Computed values

| Formula | Case | Functional | Remark | Result |
|---|---|---|---|---|
| amorphous HfO2 with 6.7 OH per nm² | reaction O-H* + Hf(NMe2)4 → O-Hf(NMe2)3* + HNMe2 (Hf(NMe2)4 = tetrakis(dimethylamido)hafnium) at a full inhibitor layer of (diethylamino)trimethylsilane (bound by SiMe3(NEt2) + H* → SiC3H9* + C4H11N; 2.5 per nm²), 1.19 nm² cell, gas at 10 Pa | transition-state theory on r2SCAN+rVV10 | not checked against measurements; a surface atom is drawn up, over an unknown barrier; one patch of a glass that a learned potential made; the top may be a constrained point on the way into the layer; with estimated vibrations | lg(k_rev/s⁻¹), T = 250 °C 5.1 |
| bare TiN(100) slab | reaction [C5H7O2]* + Mo(C6H6)2 → [C5H7O2]Mo(C6H6)* + C6H6 at a full inhibitor layer of acetylacetone (enol) (bound by Hacac → C5H7O2* + ½ H2; 3.4 per nm²), less one molecule per cell,, 1.78 nm² surface unit cell, gas-phase pressure of 10 Pa | transition-state theory on rev-vdW-DF2//r2SCAN+rVV10 | not checked against measurements; from a constrained structure, not a true saddle; the top may be a constrained point on the way into the layer; with estimated vibrations | lg(k_rev/s⁻¹), T = 250 °C 3.7 |
| bare W(110) surface | reaction MoOCl4 → MoOCl3* + Cl* at a full inhibitor layer of butylphosphonic acid (bound by BuPO3H2 → PC4H10O3* + ½ H2; 5.4 per nm²), 1.48 nm² surface unit cell, gas-phase pressure of 10 Pa | transition-state theory on optB88-vdW//r2SCAN+rVV10 | not checked against measurements; each molecule is taken to wait as the bound ion; from a constrained structure, not a true saddle; includes a rearrangement of the surface; the inhibitors move aside, over an unknown barrier; the top may be a constrained point on the way into the layer; with estimated vibrations | lg(k_rev/s⁻¹), T = 400 °C 9.4 |
| bare Ru(0001) surface | reaction Hf(MeCp)2Me(OMe) → C14H19HfO* + H* (by C-H scission; Hf(MeCp)2Me(OMe) = methoxo(methyl)bis(methylcyclopentadienyl)hafnium) at a full inhibitor layer of butylphosphonic acid (bound by BuPO3H2 → PC4H10O3* + ½ H2; 5.7 per nm²), less one molecule per cell,, 1.57 nm² surface unit cell, gas-phase pressure of 10 Pa | transition-state theory on optB88-vdW//r2SCAN+rVV10 | not checked against measurements; a higher saddle may lie on the way; a product has no bond to the surface, and might desorb; an unconfirmed saddle; the reference layer relaxed to a lower form; with estimated vibrations | lg(k_rev/s⁻¹), T = 250 °C -4.4 |
| amorphous Al2O3 with 7.2 OH per nm² | reaction O-H* + Hf(MeCp)2Me2 → O-Hf(MeCp)2Me* + CH4 (Hf(MeCp)2Me2 = dimethylbis(methylcyclopentadienyl)hafnium), 2.22 nm² cell, gas at 10 Pa | transition-state theory on ωB97M-V//r2SCAN+rVV10 | r2SCAN+rVV10 missed its lab check on sticking probabilities; one patch of a glass that a learned potential made; the slab has a lower form | lg(k_rev/s⁻¹), T = 250 °C -9.9; base-10 logarithm of the reactive sticking coefficient, 250 °C -0.7 |
| bare Cu(111) surface | reaction SiH4 → SiH3* + H*, 0.88 nm² surface unit cell, gas-phase pressure of 10 Pa | transition-state theory on r2SCAN+rVV10 | this method missed its lab check on sticking probabilities; the saddle may be that of another motion | lg(k_rev/s⁻¹), T = 250 °C 8.0; base-10 logarithm of the reactive sticking coefficient, 250 °C 0.0 |
| bare Mo(110) surface | reaction MoCl5 → MoCl4* + Cl* at a full inhibitor layer of phenol (bound by phenol → C6H5O* + ½ H2; 2.6 per nm²), 1.54 nm² surface unit cell, gas-phase pressure of 10 Pa | transition-state theory on rev-vdW-DF2//r2SCAN+rVV10 | not checked against measurements; each molecule is taken to wait as the bound ion; with estimated vibrations | lg(k_rev/s⁻¹), T = 400 °C 12.3 |
| amorphous SiO2 with 4.1 OH per nm² | reaction SiMe(NMe2)3 → SiC7H21N3(H)* (in which the surface's O-H bond parts, with what it took from the surface in brackets; SiMe(NMe2)3 = tris(dimethylamino)(methyl)silane), 1.45 nm² cell, gas at 10 Pa | transition-state theory on ωB97M-V//r2SCAN+rVV10 | r2SCAN+rVV10 missed its lab check on sticking probabilities; one patch of a glass that a learned potential made; the reference surface relaxed to a lower form; the slab has a lower form | lg(k_rev/s⁻¹), T = 250 °C 9.4 |